DFT results

Q: What does MACE-MPA-0 (machine-learned potential) give for NiPtSi4 [P2_12_12, orthorhombic]?
A: The enthalpy of formation is -0.3 eV atom⁻¹.

Q: What does r2SCAN meta-GGA give for V5RhGa2 [P-4m2]?
A: The enthalpy of formation is -0.4 eV atom⁻¹.

Q: What does HSE06 hybrid DFT give for Bi5SeS4 [Immm]?
A: The enthalpy of formation is 0.0 eV atom⁻¹.

Task: estimate the GGA-PBEsol result for Ti2Ir [I4/mcm, tetragonal].
Answer: enthalpy of formation -0.6 eV atom⁻¹

Task: estimate the DFT-LDA result for CsIBr [Cm, monoclinic] (Cm-ordered, unlike-pair fraction 25%) (remark: doubtful: it includes the strain energy of another functional's geometry).
Answer: enthalpy of formation -1.5 eV atom⁻¹

Task: estimate the HSE06 hybrid DFT result for Ag5Ga3 [C2/m, monoclinic].
Answer: enthalpy of formation 0.0 eV atom⁻¹

Task: estimate the rev-vdW-DF2 result for TiHf2S5Se [Cm, monoclinic].
Answer: enthalpy of formation -1.6 eV atom⁻¹

Task: estimate the WC result for Cs4Mg2SnSi [Amm2].
Answer: enthalpy of formation -0.1 eV atom⁻¹

Task: estimate the r2SCAN+rVV10 result for Ag2PdHg2Cl8 [C2/m, monoclinic].
Answer: enthalpy of formation -0.7 eV atom⁻¹

Q: What does r2SCAN meta-GGA give for Mg2La2Sb2C [I4/mmm]?
A: The enthalpy of formation is -0.8 eV atom⁻¹.

Task: estimate the DFT-LDA result for C15 TaV2 [Fd-3m].
Answer: enthalpy of formation -0.1 eV atom⁻¹

Q: What does LAK give for CdBe3S3Se [Amm2, orthorhombic]?
A: The enthalpy of formation is -0.9 eV atom⁻¹.

Q: What does SCAN give for SrCa2Te3 [P-3m1, trigonal]?
A: The enthalpy of formation is -1.9 eV atom⁻¹.

Task: estimate the GGA-PBEsol result for Cu2ZnGeTe4 [Aem2, orthorhombic].
Answer: enthalpy of formation -0.1 eV atom⁻¹

Q: What does SCAN+rVV10 give for Pd3Ge [Fm-3m, cubic]?
A: The enthalpy of formation is -0.3 eV atom⁻¹.

Q: What does SOGGA11 give for Lu5Se4P [I4/mmm, tetragonal]?
A: The enthalpy of formation is -1.8 eV atom⁻¹.

Task: estimate the HSE06 hybrid DFT result for TaW2SiMo2 [I4/mmm, tetragonal].
Answer: enthalpy of formation 0.0 eV atom⁻¹

Task: estimate the GGA-PBEsol result for YAu4Ga [Cmmm, orthorhombic].
Answer: enthalpy of formation -0.5 eV atom⁻¹

Q: What does PET-OMat-S (machine-learned potential) give for ZrPtSi3 [P2/m, monoclinic]?
A: The enthalpy of formation is -0.6 eV atom⁻¹.

Q: What does PET-OMat-S (machine-learned potential) give for HfMoSiC3 [P3m1, trigonal]?
A: The enthalpy of formation is 0.1 eV atom⁻¹.

Task: estimate the r2SCAN meta-GGA result for Zr3TiIn2C2 [P3m1, trigonal].
Answer: enthalpy of formation -0.8 eV atom⁻¹

Q: What does r2SCAN meta-GGA give for HfSnS4 [C2/m, monoclinic] (remark: doubtful: it includes the strain energy of another functional's geometry)?
A: The enthalpy of formation is -1.1 eV atom⁻¹.

Q: What does DFT-LDA give for Ti6NiS2 [P-62m, hexagonal] (remark: doubtful: it includes the strain energy of another functional's geometry)?
A: The enthalpy of formation is -0.9 eV atom⁻¹.

Q: What does PET-OMat-S (machine-learned potential) give for Co8Al [I4/mmm, tetragonal]?
A: The enthalpy of formation is -0.1 eV atom⁻¹.